Computed values

InAsSb (Sb content 56.25%)/InGaSb (In content 62.5%) heterojunction, coherently strained to (110)-oriented In0.625Ga0.375Sb
functional: HSE06+SOC
remark: a layer has next to no gap
band offset CBM(In0.625Ga0.375Sb) − CBM(InAs0.4375Sb0.5625): 0.376 eV
band offset VBM(InAs0.4375Sb0.5625) − VBM(In0.625Ga0.375Sb): -0.190 eV
calculated band gap Eg of InAs0.4375Sb0.5625: -0.056 eV
calculated band gap Eg of In0.625Ga0.375Sb: 0.130 eV

β-AlGaO3/β-(Al0.25Ga0.75)2O3 heterojunction, coherently strained to (−201)-oriented β-Al0.25Ga1.75O3
functional: a dielectric-dependent hybrid+SOC
band offset CBM(β-(Al0.25Ga0.75)2O3) − CBM(β-AlGaO3): -0.497 eV
calculated band gap Eg of β-AlGaO3: 6.143 eV
calculated band gap Eg of β-(Al0.25Ga0.75)2O3: 5.489 eV

MgSeTe (Te content 18.75%)/MgSSe (Se content 87.5%) heterojunction, coherently strained to (001)-oriented InP
functional: HSE06+SOC
band offset CBM(MgS0.125Se0.875) − CBM(MgSe0.8125Te0.1875): -0.029 eV
band offset VBM(MgSe0.8125Te0.1875) − VBM(MgS0.125Se0.875): 0.736 eV
calculated band gap Eg of MgSe0.8125Te0.1875: 2.869 eV
calculated band gap Eg of MgS0.125Se0.875: 3.575 eV

InGaAs (In content 93.75%)/Al0.625Ga0.375As0.1875Sb0.8125 heterojunction, coherently strained to (110)-oriented GaSb
functional: HSE06+SOC
band offset CBM(Al0.625Ga0.375As0.1875Sb0.8125) − CBM(In0.9375Ga0.0625As): 1.318 eV
band offset VBM(In0.9375Ga0.0625As) − VBM(Al0.625Ga0.375As0.1875Sb0.8125): -0.265 eV
calculated band gap Eg of In0.9375Ga0.0625As: 0.214 eV
calculated band gap Eg of Al0.625Ga0.375As0.1875Sb0.8125: 1.267 eV

Ba0.5Pb0.5Hf0.25Sn0.75O3/Sr0.5Pb0.5Sn0.75Ti0.25O3 heterojunction, coherently strained to (001)-oriented Sr0.5Pb0.5Sn0.75Ti0.25O3
functional: a dielectric-dependent hybrid+SOC
remark: this method failed a lab check: barrier for electrons
band offset CBM(Sr0.5Pb0.5Sn0.75Ti0.25O3) − CBM(Ba0.5Pb0.5Hf0.25Sn0.75O3): 0.068 eV

GaPSb (Sb content 18.75%)/GaAs heterojunction, coherently strained to (110)-oriented GaAs
functional: HSE06+SOC
band offset CBM(GaAs) − CBM(GaP0.8125Sb0.1875): -0.235 eV
band offset VBM(GaP0.8125Sb0.1875) − VBM(GaAs): 0.002 eV
calculated band gap Eg of GaP0.8125Sb0.1875: 1.537 eV
calculated band gap Eg of GaAs: 1.304 eV

AlAsSb (Sb content 93.75%)/AlGaSb (Al content 31.25%) heterojunction, coherently strained to (001)-oriented GaSb
functional: HSE06+SOC
band offset CBM(Al0.3125Ga0.6875Sb) − CBM(AlAs0.0625Sb0.9375): -0.168 eV
band offset VBM(AlAs0.0625Sb0.9375) − VBM(Al0.3125Ga0.6875Sb): -0.350 eV
calculated band gap Eg of AlAs0.0625Sb0.9375: 1.502 eV
calculated band gap Eg of Al0.3125Ga0.6875Sb: 0.984 eV

ZnTe/AlSb on GaSb(110)
functional: HSE06+SOC
remark: this method failed a lab check: barrier for electrons
band offset CBM(AlSb) − CBM(ZnTe): -0.063 eV

AgTaO3/BaTiO3 heterojunction, coherently strained to (001)-oriented BaTiO3
functional: a dielectric-dependent hybrid+SOC
remark: this method failed a lab check: barrier for electrons
band offset CBM(BaTiO3) − CBM(AgTaO3): -0.338 eV

SiGe (Ge content 43.75%)/Si heterojunction, coherently strained to (001)-oriented Si
functional: HSE06+SOC
band offset CBM(Si) − CBM(Si0.5625Ge0.4375): -0.150 eV
band offset VBM(Si0.5625Ge0.4375) − VBM(Si): 0.456 eV
calculated band gap Eg of Si0.5625Ge0.4375: 0.816 eV
calculated band gap Eg of Si: 1.123 eV

In0.0625Al0.9375As0.3125Sb0.6875/Al0.125Ga0.875As0.3125Sb0.6875 heterojunction, coherently strained to (001)-oriented InAs
functional: HSE06+SOC
band offset CBM(Al0.125Ga0.875As0.3125Sb0.6875) − CBM(In0.0625Al0.9375As0.3125Sb0.6875): -0.516 eV
band offset VBM(In0.0625Al0.9375As0.3125Sb0.6875) − VBM(Al0.125Ga0.875As0.3125Sb0.6875): -0.394 eV
calculated band gap Eg of In0.0625Al0.9375As0.3125Sb0.6875: 1.444 eV
calculated band gap Eg of Al0.125Ga0.875As0.3125Sb0.6875: 0.534 eV

In0.4375Al0.5625As0.1875P0.8125/AlGaAs (Al content 31.25%) heterojunction, coherently strained to (001)-oriented GaAs
functional: HSE06+SOC
band offset CBM(Al0.3125Ga0.6875As) − CBM(In0.4375Al0.5625As0.1875P0.8125): 0.108 eV
band offset VBM(In0.4375Al0.5625As0.1875P0.8125) − VBM(Al0.3125Ga0.6875As): -0.497 eV
calculated band gap Eg of In0.4375Al0.5625As0.1875P0.8125: 2.107 eV
calculated band gap Eg of Al0.3125Ga0.6875As: 1.718 eV

Hg0.4375Cd0.25Mg0.3125Te/CdTe heterojunction, coherently strained to (001)-oriented CdTe
functional: HSE06+SOC
band offset CBM(CdTe) − CBM(Hg0.4375Cd0.25Mg0.3125Te): 0.277 eV
band offset VBM(Hg0.4375Cd0.25Mg0.3125Te) − VBM(CdTe): 0.043 eV
calculated band gap Eg of Hg0.4375Cd0.25Mg0.3125Te: 0.946 eV
calculated band gap Eg of CdTe: 1.266 eV

K0.5Ag0.5NbO3/LaScO3 on LaScO3(001)
functional: a dielectric-dependent hybrid+SOC
remark: this method failed a lab check: barrier for electrons
band offset CBM(LaScO3) − CBM(K0.5Ag0.5NbO3): 3.023 eV

BiYO3/BaZr0.5Sn0.5O3 heterojunction, coherently strained to (001)-oriented BiYO3
functional: a dielectric-dependent hybrid+SOC
remark: this method failed a lab check: barrier for electrons
band offset CBM(BaZr0.5Sn0.5O3) − CBM(BiYO3): 1.317 eV

KNbO3/Ba0.5Ca0.5HfO3 heterojunction, coherently strained to (001)-oriented KNbO3
functional: a dielectric-dependent hybrid+SOC
remark: this method failed a lab check: barrier for electrons
band offset CBM(Ba0.5Ca0.5HfO3) − CBM(KNbO3): 2.704 eV

MgSTe (Te content 25%)/HgCdS (Hg content 6.25%) heterojunction, coherently strained to (001)-oriented InP
functional: HSE06+SOC
band offset CBM(Hg0.0625Cd0.9375S) − CBM(MgS0.75Te0.25): -1.444 eV
band offset VBM(MgS0.75Te0.25) − VBM(Hg0.0625Cd0.9375S): 0.317 eV
calculated band gap Eg of MgS0.75Te0.25: 3.087 eV
calculated band gap Eg of Hg0.0625Cd0.9375S: 1.961 eV

Ge/SiGe (Ge content 50%) heterojunction, coherently strained to (110)-oriented Si
functional: HSE06+SOC
band offset CBM(Si0.5Ge0.5) − CBM(Ge): -0.034 eV
band offset VBM(Ge) − VBM(Si0.5Ge0.5): 0.554 eV
calculated band gap Eg of Ge: 0.173 eV
calculated band gap Eg of Si0.5Ge0.5: 0.693 eV

SrZr0.75Hf0.25O3/SrZrO3 heterojunction, coherently strained to (001)-oriented SrZrO3
functional: a dielectric-dependent hybrid+SOC
remark: this method failed a lab check: barrier for electrons
band offset CBM(SrZrO3) − CBM(SrZr0.75Hf0.25O3): -0.099 eV

ZnCdTe (Zn content 12.5%)/CdMgTe (Cd content 43.75%) heterojunction, coherently strained to (001)-oriented CdTe
functional: HSE06+SOC
band offset CBM(Cd0.4375Mg0.5625Te) − CBM(Zn0.125Cd0.875Te): 0.473 eV
band offset VBM(Zn0.125Cd0.875Te) − VBM(Cd0.4375Mg0.5625Te): 0.395 eV
calculated band gap Eg of Zn0.125Cd0.875Te: 1.270 eV
calculated band gap Eg of Cd0.4375Mg0.5625Te: 2.139 eV

β-Al0.75Ga1.25O3/β-Al0.5In0.5GaO3 on β-Ga2O3(001)
functional: a dielectric-dependent hybrid+SOC
band offset CBM(β-Al0.5In0.5GaO3) − CBM(β-Al0.75Ga1.25O3): -0.661 eV
calculated band gap Eg of β-Al0.75Ga1.25O3: 5.714 eV
calculated band gap Eg of β-Al0.5In0.5GaO3: 4.815 eV

Al0.1875Ga0.8125As/Al0.625Ga0.375As on GaAs(001)
functional: HSE06+SOC
band offset CBM(Al0.625Ga0.375As) − CBM(Al0.1875Ga0.8125As): 0.167 eV
band offset VBM(Al0.1875Ga0.8125As) − VBM(Al0.625Ga0.375As): 0.254 eV
calculated band gap Eg of Al0.1875Ga0.8125As: 1.534 eV
calculated band gap Eg of Al0.625Ga0.375As: 1.955 eV

InPSb (Sb content 18.75%)/AlPSb (Sb content 62.5%) heterojunction, coherently strained to (001)-oriented InP
functional: HSE06+SOC
band offset CBM(AlP0.375Sb0.625) − CBM(InP0.8125Sb0.1875): 0.544 eV
band offset VBM(InP0.8125Sb0.1875) − VBM(AlP0.375Sb0.625): 0.026 eV
calculated band gap Eg of InP0.8125Sb0.1875: 0.813 eV
calculated band gap Eg of AlP0.375Sb0.625: 1.383 eV

SiSn (Sn content 6.25%)/Ge heterojunction, coherently strained to (001)-oriented Si
functional: HSE06+SOC
band offset CBM(Ge) − CBM(Si0.9375Sn0.0625): 0.418 eV
band offset VBM(Si0.9375Sn0.0625) − VBM(Ge): -0.808 eV
calculated band gap Eg of Si0.9375Sn0.0625: 0.846 eV
calculated band gap Eg of Ge: 0.455 eV

SiSn (Sn content 6.25%)/SiGe (Ge content 31.25%) heterojunction, coherently strained to (110)-oriented Si
functional: HSE06+SOC
band offset CBM(Si0.6875Ge0.3125) − CBM(Si0.9375Sn0.0625): 0.139 eV
band offset VBM(Si0.9375Sn0.0625) − VBM(Si0.6875Ge0.3125): -0.070 eV
calculated band gap Eg of Si0.9375Sn0.0625: 0.778 eV
calculated band gap Eg of Si0.6875Ge0.3125: 0.848 eV

SiGe (Ge content 28.125%)/SiGe (Ge content 50%) heterojunction, coherently strained to (110)-oriented Si0.5Ge0.5
functional: HSE06+SOC
band offset CBM(Si0.5Ge0.5) − CBM(Si0.71875Ge0.28125): 0.135 eV
band offset VBM(Si0.71875Ge0.28125) − VBM(Si0.5Ge0.5): -0.136 eV
calculated band gap Eg of Si0.71875Ge0.28125: 0.993 eV
calculated band gap Eg of Si0.5Ge0.5: 0.991 eV

In0.625Al0.375As0.75P0.25/In0.4375Al0.3125Ga0.25As heterojunction, coherently strained to (001)-oriented InP
functional: HSE06+SOC
band offset CBM(In0.4375Al0.3125Ga0.25As) − CBM(In0.625Al0.375As0.75P0.25): -0.137 eV
band offset VBM(In0.625Al0.375As0.75P0.25) − VBM(In0.4375Al0.3125Ga0.25As): -0.139 eV
calculated band gap Eg of In0.625Al0.375As0.75P0.25: 1.369 eV
calculated band gap Eg of In0.4375Al0.3125Ga0.25As: 1.094 eV

In0.1875Al0.8125As0.875Sb0.125/In0.375Al0.5625Ga0.0625As on InP(001)
functional: HSE06+SOC
band offset CBM(In0.375Al0.5625Ga0.0625As) − CBM(In0.1875Al0.8125As0.875Sb0.125): -0.240 eV
band offset VBM(In0.1875Al0.8125As0.875Sb0.125) − VBM(In0.375Al0.5625Ga0.0625As): 0.043 eV
calculated band gap Eg of In0.1875Al0.8125As0.875Sb0.125: 1.677 eV
calculated band gap Eg of In0.375Al0.5625Ga0.0625As: 1.480 eV

β-Al1.25In0.25Ga0.5O3/β-Al0.5In0.25Ga1.25O3 heterojunction, coherently strained to (010)-oriented β-Al1.25In0.25Ga0.5O3
functional: a dielectric-dependent hybrid+SOC
band offset CBM(β-Al0.5In0.25Ga1.25O3) − CBM(β-Al1.25In0.25Ga0.5O3): -0.539 eV
calculated band gap Eg of β-Al1.25In0.25Ga0.5O3: 6.031 eV
calculated band gap Eg of β-Al0.5In0.25Ga1.25O3: 5.220 eV

InAlP (In content 50%)/AlGaAs (Al content 6.25%) heterojunction, coherently strained to (001)-oriented GaP0.6875Sb0.3125
functional: HSE06+SOC
band offset CBM(Al0.0625Ga0.9375As) − CBM(In0.5Al0.5P): -0.089 eV
band offset VBM(In0.5Al0.5P) − VBM(Al0.0625Ga0.9375As): -0.729 eV
calculated band gap Eg of In0.5Al0.5P: 2.201 eV
calculated band gap Eg of Al0.0625Ga0.9375As: 1.383 eV

β-AlIn0.5Ga0.5O3/β-Al0.25Ga1.75O3 on β-Al0.25Ga1.75O3(−201)
functional: a dielectric-dependent hybrid+SOC
band offset CBM(β-Al0.25Ga1.75O3) − CBM(β-AlIn0.5Ga0.5O3): -0.082 eV
calculated band gap Eg of β-AlIn0.5Ga0.5O3: 5.113 eV
calculated band gap Eg of β-Al0.25Ga1.75O3: 5.306 eV

MgS/HgMgS (Hg content 25%) heterojunction, coherently strained to (001)-oriented GaAs
functional: HSE06+SOC
band offset CBM(Hg0.25Mg0.75S) − CBM(MgS): -1.024 eV
band offset VBM(MgS) − VBM(Hg0.25Mg0.75S): -0.631 eV
calculated band gap Eg of MgS: 4.534 eV
calculated band gap Eg of Hg0.25Mg0.75S: 2.880 eV